Rb2Sc2Bi2Se (space group I4/mmm, tetragonal), neutral antisite scandium on the bismuth sublattice, 35-atom supercell; DFT (r2SCAN); avg. 1NN radial relaxation around the defect (+ outward, − inward) 0.535 Å; maximum displacement of a host atom from its unrelaxed position 1.202 Å